## alpha-quartz silica (P3221, no. 154), V_O–Sn_Si, charge -1, spin 1/2, about C1 symmetry, nucleus: O with 1 Si at 1.58 Å and 1 Sn at 2.02 Å, 2.02 Å from the atom with the most spin
HSE06 hybrid DFT results
a_iso(¹⁷O): -28.3 MHz
¹⁷O dipolar hyperfine coupling T (A∥ = a_iso + 2T): -4.30 MHz
e²qQ/h for ¹⁷O: -4.41 MHz
EFG asymmetry (Vxx − Vyy)/Vzz: 0.60
∫(ρ↑ − ρ↓) dV over the atom's Voronoi cell: 0.027 electrons
site-projected net spin of s character (PAW sphere): 0.003 electrons